DFT results

Within mBJ, InGaAsSb in Pmm2 (+0.75% biaxial strain in the (001) plane) is found to have a computed band gap of 0.28 eV. MgZnO2 in C2/m (+3% uniaxial strain along [010], other dimensions held) was studied in PBE0, where its computed band gap equals 4.35 eV. In experiments on Mg0.5Zn0.5O (alloy), the band gap is 4.5 eV (film). ordered W0.5Mo0.5SeTe in P3m1, no. 156 (uniaxially strained by +1.6% along [1-100]) was studied in HSE06@PBE, where its computed band gap equals 0.59 eV. Within GGA-PBE, CuSbSe2O8 in Pm, no. 6 is found to have a computed band gap of 0.15 eV.